r2SCAN run on Fe6BSiGe in P-6 finished: density of states within about 0.4 eV of the Fermi level = 0.419 states/eV per atom, spin polarisation near the Fermi level = -60.45 %, highest zone-centre vibration of the computed cell = 592.5 cm⁻¹, largest spin moment on one atom = 2.512 μB, orbital moment of the most magnetic element = 0.044 μB, energy of mixing from Fe6BGe2 and Fe6BSi2 in the P-62m structure = -2.201 meV/atom
r2SCAN+SOC run on Ga7N2P2As3 in P1, neutral Ga-site vacancy (site 4 of 7), 28-atom cell, from the pure elements (remark: doubtful: it includes the strain energy of another functional's geometry) finished: formation energy = 3.17 eV